DFT results

We ran r2SCAN shifted to the HSE06 gap on Mg2O8Se3 (C2/c, no. 15) and found that its index of refraction at 589 nm along a principal axis tilted 48° from a is 1.76, its refractive index along the b axis at 589 nm is 1.79 and its refractive index (589 nm, 37° from c) is 1.96.
When Ag2Ba5Zn (I4/mcm, no. 140) is calculated with r2SCAN, the magnetic moment at the Zn site is 0.26 Bohr magnetons.
We ran r2SCAN on BiCoHf3 (P21/m, no. 11) and found that its Re(ε) at 633 nm is 4.9 and its Im(ε) at 633 nm is 20.
We ran r2SCAN on O6Sc2U (P42/mnm, no. 136) and found that its formation energy from the elements is -3.6 eV per atom.
When Ge2IrZr2 (P4/mbm, no. 127) is calculated with r2SCAN, the Re(ε) at 633 nm is 11 and the Im(ε) at 633 nm is 20.
When Ag5LaMg7 (Imm2, no. 44) is calculated with r2SCAN, the C11 is 115 GPa, the C12 is 38.5 GPa, the C13 is 34.4 GPa, the C22 is 110 GPa, the C23 is 31.0 GPa and the C33 is 106 GPa.
We ran r2SCAN on CaN2Ti (Pna21, no. 33) and found that its distance to the convex hull is 14 meV per atom, its E_coh is 5.71 eV per atom and its mass density is 3.28 g/cm3.
We ran r2SCAN on Co2RhTa2 (P4/mbm, no. 127) and found that its volume-normalised absorption cross-section of a small spherical particle in water over 400–700 nm is 9.3 μm²/μm³ and its volume-normalised absorption cross-section of a small spherical particle in water over 700–1350 nm is 4.1 μm²/μm³.
We ran r2SCAN on GaNbTa6 (Pm-3, no. 200) and found that its occupation n_5d per Ta atom is 4.0, its occupied Ta 5d band center relative to the Fermi level is -1.90 eV, its occupation n_4d per Nb atom is 4.2, its occupied Nb 4d band center relative to the Fermi level is -1.99 eV, its occupation n_4s per Ga atom is 1.1 and its occupied Ga 4s band center relative to the Fermi level is -7.21 eV.
We ran r2SCAN on LaAu2GaAl (I-4m2) and found that its C11 is 154 GPa, its C12 is 61.4 GPa, its C13 is 89.7 GPa, its C33 is 122 GPa, its C44 is 46.0 GPa and its C66 is 21.7 GPa.
We ran r2SCAN+rVV10 shifted to the HSE06 gap on C2H4N4O (P21/c) and found that its direct absorption edge (α = 1 μm⁻¹) is 5.61 eV, its calculated absorption onset relative to the band gap is 0.22 eV, its direct absorption edge (α = 10 μm⁻¹) is 5.83 eV, its absorption coefficient at 589 nm from direct transitions is 0.00 per μm and its ideal solar conversion efficiency of a 0.5 micron thick PV cell without phonon-assisted absorption is 0.0 %.
When Sc2NiP2 (P63/mmc) is calculated with r2SCAN, the Re(ε) at 633 nm is 5.9 and the Im(ε) at 633 nm is 9.9.
When Ba2Fe4O11Sr2 (Cmmm, no. 65) is calculated with r2SCAN+U, the modulus of elasticity in shear is 83.3 GPa, the E is 208 GPa, the ν is 0.25, the mass density is 5.82 g/cm3, the bulk modulus −V(∂P/∂V) is 138 GPa and the universal anisotropy factor AU is 0.18.
When Ag5In2Sr (Immm, no. 71) is calculated with r2SCAN, the density of states at the Fermi energy is 0.37 per eV per atom.
We ran r2SCAN on iridium-193 Mössbauer spectra of Ba8IrPt2 (C2/m, no. 12) and found that its isomeric shift of iridium referred to Ir metal is 3.00 mm/s.
When La3Ru2Zn9 (Immm, no. 71) is calculated with r2SCAN, the Bader volume averaged over La sites is 22.4 Å³, the Bader volume averaged over Ru sites is 19.4 Å³ and the Bader volume averaged over Zn sites is 17.5 Å³.